First-principles data

Crystal	Symmetry	Case	Functional	Remark	Net spin on the atom (in its Voronoi cell) [electrons]
HfO2	Pca21	F on O's site next to Ti on Hf's site, charge 0, spin 1/2, on the O site with 3 Hf at a mean 2.10 Å, about C1 symmetry, nucleus: Hf with 7 O at 2.04 to 2.24 Å, 3.9 Å from the atom with the most spin	r2SCAN on HSE06 geometries	the electron may be partly the host's own	0.003
4H-SiC	P63mc	Ti on Si's site next to interstitial F, 4H polytype, charge 0, spin 1/2, on the quasi-cubic site of Si, about Cs symmetry, nucleus: Si with 4 C at 1.83 to 1.91 Å, 3.23 Å from the atom with the most spin, mean of 2 alike	PBEsol on HSE06 geometries	this charge is never the stable one	0.008
rutile stannic oxide	P42/mnm	osmium substitutional on tin (OsSn), charge +1, spin 3/2, about D2h symmetry, nucleus: Sn with 6 O at 2.05 to 2.11 Å, 3.21 Å from the atom with the most spin, mean of 2 alike	DD-PBE0 on HSE06 geometries	-	0.015